Simulation summary

| Formula | Space group | Functional | net magnetization [μB per atom] |
|---|---|---|---|
| KMo₂O₁₂P₃ | C2 | r2SCAN+U | 0.00 |